With hybrid DFT (HSE06), we obtain for Ti on Si's site next to a vacancy of Si in 4H-SiC (P63mc) (on the hexagonal site of Si and the quasi-cubic site of Si, net spin 3 μB at charge -1 and 2 μB at charge -2) (remark: the same atoms are lower as another defect; the spin is unsure; such values missed their lab check) an emission width at 0 K (electron capture at charge -1) of 0.30 eV and an emission width at 0 K (hole capture at charge -2) of 0.36 eV.